crystal	symmetry	system	theory	remark	workfunction [eV]
Al4 Co5 Ta1 (101)	P4/mmm, #123	8.2 Å thick film	mBEEF	-	4.29
BaIrNiAs2	I-4m2	(100) surface, 4.0 Å film	rev-vdW-DF2	-	4.43
Fe3Al	P63/mmc	(10-11) surface, 9.0 Å film	MGGAC	-	4.11
Cu2 In2 Sb1 (100)	C2/m, #12	12.9 Å thick film	r2SCAN	-	4.17
Fe3 Pt1	-	film, in (100) orientation,, with a thickness of about 7 Å	PBEsol	-	4.73
P1 Te1 Y2 (11-20)	P6<sub>3</sub>/mmc, #194	6.1 Å thick film	HSE06	-	3.21
Al3 Cu7 (110)	C2/m, #12	3.6 Å thick film	LDA	doubtful: the cells may differ in a second way, such as a distortion that only some of them made, so their differences needn't come from the stated change	4.68
MgRuGa	-	(100) film, about 10 Å thick (on the ordered crystal's own axes)	r2SCAN	-	4.26
SrMgPd	Pnma	(100) surface, 7.5 Å film	PBEsol	-	3.66
Zr3NbPd2	-	(110) film, about 10 Å thick ({110} on the underlying cubic axes), with Ni for the outermost Pd	HISS	-	3.86
Au1 Ca2 Mg1 (110)	P4/mmm, #123	10.2 Å thick film	HSE06	-	2.80
SrPdGa2	R-3m	(11-20) surface, 4.3 Å film	LDA	-	3.39
Sr4Ag	I4/m	(001) surface, 8.1 Å film	rev-vdW-DF2	-	2.68
KAgF5	-	(100) film, about 13 Å thick (on the ordered crystal's own axes), with Br for the outermost F	LDA	-	7.44
Mg1 Ni3 (0001)	P6<sub>3</sub>/mmc, #194	8.2 Å thick film	PBEsol	-	4.48
Cu1 Ga1 V2 (010)	P2<sub>1</sub>/m, #11	9.4 Å thick film	HISS	-	3.81
Pt1 Rh2 Ru1 (100)	I4/mmm, #139	3.8 Å thick film	LDA	-	5.45
Co1 Pt2 Zr1 (100)	I4/mmm, #139	3.9 Å thick film	AM05	-	3.99
Ca2Pd2Cu	-	(100) film, about 7 Å thick (on the ordered crystal's own axes)	mBEEF	-	3.39
PbTe2	I4/mcm	(100) surface, 3.4 Å film	r2SCAN	-	4.87
Zr2TaC2N	P3m1	(11-20) surface, 8.1 Å film	MS-PBEl	-	2.87
Co3 Mo2 Si4 (010)	Imm2, #44	5.8 Å thick film	SOGGA	-	4.49
Ag2 Au3 Sn2 (001)	C2/m, #12	12.7 Å thick film	r2SCAN	-	4.66
PdAgO2	P2/m	(001) surface, 19.6 Å film	r2SCAN	-	5.53
Al5 Ni4 Ti1 (110)	P4/mmm, #123	4.0 Å thick film	r2SCAN+rVV10	-	4.67
HfTaNb	I4mm	(100) surface, 8.4 Å film	WC	-	3.64
Mn2 Ni4 Zn3 (001)	C2/m, #12	22.1 Å thick film	HISS	doubtful	3.98
Hf1 Po1 (001)	Fm-3m, #225	8.9 Å thick film	r2SCAN	-	3.42
Al1 Hf2 (100)	I4/mcm, #140	10.1 Å thick film	HSE06	-	3.20
Hf1 N5 Nb1 Zr3 (110)	I4mm, #107	9.0 Å thick film	r2SCAN+D3(BJ)	-	2.20
In1 Ta4 (100)	C2/m, #12	6.8 Å thick film	r2SCAN	doubtful: the cells may differ in a second way, such as a distortion that only some of them made, so their differences needn't come from the stated change	3.74
Mo4 Nb2 W3 (10-10)	P-3m1, #164	7.7 Å thick film	r2SCAN+SOC	-	4.05